monoclinic hafnium(IV) oxide (space group P2_1/c, No. 14), complex formed by a S dopant on an O site and a Sn dopant on a Hf site
functional: r2SCAN
remark: a level of S_O–Sn_Hf may be missing
metastable ε(+5/+4) − Ev: -0.35 eV
metastable ε(+4/+3) − Ev: 1.19 eV
metastable ε(+3/+2) − Ev: 0.28 eV
metastable ε(+2/+1) − Ev: 1.47 eV
metastable ε(+1/0) − Ev: 0.57 eV
metastable ε(0/-1) − Ev: 4.10 eV

m-zirconium(IV) oxide, complex formed by a Cl dopant on an O site and a Hf dopant on a Zr site
functional: HSE06
remark: Cl_O–Hf_Zr(+3) has rearranged away from the named sites; the host may rearrange around Cl_O–Hf_Zr(+3)
metastable ε(+3/+2) − Ev: 0.74 eV
metastable Ec − ε(+3/+2): 4.47 eV

alpha-Al2O3 (space group R-3c), Si on Al's site next to Si on Al's site
functional: HSE06
metastable ε(-1/-2) − Ev: 6.27 eV
metastable Ec − ε(-1/-2): 1.83 eV